Compound  Space group  System  Theory  Total magnetic moment per atom [μB per atom]
yttrium nickel boride Y$_2$Ni$_6$B  -  (111) surface slab, thickness: approx. 9 Å, indexing: ordered cell, substitution: Er for outermost Y  GGA-PBEsol  0.3
Mn-Ir compound MnIr$_5$  Cmmm, No. 65  (010) surface plane, 22.7 Å thick  LDA  0.3